crystal & symmetry & system & theory & remark & electron capture barrier E_b (classical, CCD, initial charge state q = -2) [eV] & Marcus electron-capture barrier, q = -2 [eV] \\
\hline
rutile TiO2 & P42/mnm & Cu on Ti's site, net spin 1 μB at charge -2 and 0 μB at charge -3 & HISS & the carrier changes its orbital on the way; depends on the cell's size; such barriers missed their lab check, and real ones can be far lower & 0.03 & 0.02 \\